Calculations on InGa2 (Fd-3m, no. 227) (in the MgGa2 lattice) with r2SCAN+D3(BJ) yield an average DOS within approximately ±0.2 eV of the Fermi level of 0.364 states/eV per atom. Calculations on BaPtSnGe2 (I4mm, no. 107) with BEEF-vdW yield an average DOS within approximately ±0.2 eV of the Fermi level of 0.397 states/eV per atom. Calculations on MgScHf (P4/nmm) with r2SCAN+rVV10 yield an average DOS within approximately ±0.2 eV of the Fermi level of 0.865 states/eV per atom. With HISS+SOC, we obtain for C15 NbCr2 (Fd-3m) (+0.8% uniaxial strain along [001]) an average DOS within approximately ±0.2 eV of the Fermi level of 0.558 states/eV per atom, a ΔE vs. the undeformed cell of -0.081 meV/atom and a stress along the uniaxial loading direction (positive for tension) of -0.170 GPa. Calculations on Fe3PtPd2 (Cmmm, no. 65) with r²SCAN yield an average DOS within approximately ±0.2 eV of the Fermi level of 0.600 states/eV per atom, a degree of spin polarisation around EF of -61.59 % and a maximum spin magnetic moment on a single atom of 3.289 μB. Calculations on BaAgGe3 (I4mm, no. 107) with HSE12 yield an average DOS within approximately ±0.2 eV of the Fermi level of 0.165 states/eV per atom. With LDA+U, we obtain for Pb2MnO2Cl2 (I4/mmm, no. 139) an average DOS within approximately ±0.2 eV of the Fermi level of 0.076 states/eV per atom, a degree of spin polarisation around EF of 32.57 % and a maximum spin magnetic moment on a single atom of 4.474 μB. With LDA, we obtain for Ti4PAsBiSb (P2/m, no. 10) (under biaxial strain of -1.5% in the (001) plane) an average DOS within approximately ±0.2 eV of the Fermi level of 0.680 states/eV per atom. Calculations on MgSn5 (P-62m) (+2.25% uniaxial strain along [0001], other dimensions held) with r²SCAN yield an average DOS within approximately ±0.2 eV of the Fermi level of 0.486 states/eV per atom and a stress along the uniaxial loading direction (positive for tension) of 1.721 GPa. With r2SCAN+rVV10, we obtain for Sr2ZrNbO6 (Pm, no. 6) (in the Sr2ZrTiO6 lattice) an average DOS within approximately ±0.2 eV of the Fermi level of 0.227 states/eV per atom. Calculations on Pd5SiP (P4/mmm) (on the lattice of Ni5SiP) with LDA yield an average DOS within approximately ±0.2 eV of the Fermi level of 0.310 states/eV per atom. Calculations on TaVCSi (P-3m1, no. 164) with HSE06 yield an average DOS within approximately ±0.2 eV of the Fermi level of 0.279 states/eV per atom. Calculations on MoPt2-type VNi2 ((010) biaxial strain, ε∥ = +1.6%, ε⊥ = 0) with AM05 yield an average DOS within approximately ±0.2 eV of the Fermi level of 0.912 states/eV per atom and a mean magnitude of the group velocity on the Fermi surface of 3.272 10⁵ m/s. With PBEsol, we obtain for Ca2YCu3 (P4/mmm) (on the lattice of Ca2YZn3) an average DOS within approximately ±0.2 eV of the Fermi level of 0.760 states/eV per atom, a ħω_p (directional average) of 4.691 eV, an in-plane Drude plasma frequency of 5.067 eV, a ρ × λ (directional average) of 11.35 10⁻¹⁶ Ω m², a ρλ figure of merit for basal-plane transport of 10.36 10⁻¹⁶ Ω m² and a ρλ figure of merit for c-axis transport of 14.05 10⁻¹⁶ Ω m². With r2SCAN+rVV10, we obtain for Ni5Al3 (Cmmm, no. 65) (under biaxial strain of +1% in the (100) plane) an average DOS within approximately ±0.2 eV of the Fermi level of 0.493 states/eV per atom, a ΔE vs. the undeformed cell of 1.494 meV/atom and a direction-averaged in-plane stress σip (positive for tension) of 1.666 GPa. With SCAN+rVV10, we obtain for Zr4ZnSiC2 (P-6m2, no. 187) an average DOS within approximately ±0.2 eV of the Fermi level of 0.533 states/eV per atom. Calculations on TaPt (P4/mmm, no. 123) with LDA yield an average DOS within approximately ±0.2 eV of the Fermi level of 0.562 states/eV per atom and a mean magnitude of the group velocity on the Fermi surface of 6.443 10⁵ m/s. With MS1, we obtain for VMoC (P31m, no. 157) an average DOS within approximately ±0.2 eV of the Fermi level of 0.549 states/eV per atom. With r²SCAN, we obtain for GaAl2N2P (P3m1, no. 156) (-0.75% axial strain in the [11-20] direction) an average DOS within approximately ±0.2 eV of the Fermi level of 0.061 states/eV per atom, a ρ × λ (directional average) of 90.03 10⁻¹⁶ Ω m², a ΔE vs. the undeformed cell of 0.471 meV/atom and a stress along the uniaxial loading direction (positive for tension) of -1.361 GPa. With MS1, we obtain for SrAg3Ga2 (P6/mmm, no. 191) (in the SrPt3Ga2 lattice) an average DOS within approximately ±0.2 eV of the Fermi level of 0.477 states/eV per atom. With WC, we obtain for Cd5Se3Te2 (Immm, no. 71) an average DOS within approximately ±0.2 eV of the Fermi level of 0.259 states/eV per atom. Calculations on Au3Ag (Pmm2, no. 25) (at 1.5 GPa) with r2SCAN-L yield an average DOS within approximately ±0.2 eV of the Fermi level of 0.318 states/eV per atom and a mean magnitude of the group velocity on the Fermi surface of 10.99 10⁵ m/s. Calculations on IrZn2 (Fm-3m) with revTPSS yield an average DOS within approximately ±0.2 eV of the Fermi level of 0.330 states/eV per atom and a mean magnitude of the group velocity on the Fermi surface of 7.170 10⁵ m/s. With WC, we obtain for Mg2AuAg (P4/mmm, no. 123) an average DOS within approximately ±0.2 eV of the Fermi level of 0.283 states/eV per atom and a mean magnitude of the group velocity on the Fermi surface of 11.78 10⁵ m/s.